First-principles data

## clean Mo(110), one impact of a neutral 50 eV Ar atom, normal incidence, impact line 0.87 Å from a top Mo atom and 0.84 Å from another Mo atom 2.1 Å below the top, slab at 0 K, at peak force on the projectile
RPBE on r2SCAN geometries results
remark: not checked against measurements; one trajectory, not a mean
P.E. w.r.t. the resting slab and a non-interacting projectile: 25.90 eV

## AlN, complex formed by a titanium atom occupying an aluminum lattice site and a silicon atom occupying an aluminum lattice site, charge -1, spin 3/2, about C1 symmetry, nucleus: Al with 4 N at 1.89 to 1.96 Å, 2.87 Å from the atom with the most spin
hybrid DFT (HSE06) results
²⁷Al CQ: -4.65 MHz
asymmetry parameter η: 0.15
Voronoi spin population of the atom: 0.172 electrons
spin-up minus spin-down s occupation in the atom's PAW sphere: 0.005 electrons
integrated p spin density inside the atomic PAW sphere: 0.023 electrons
d-orbital spin population in the atom's PAW sphere: 0.018 electrons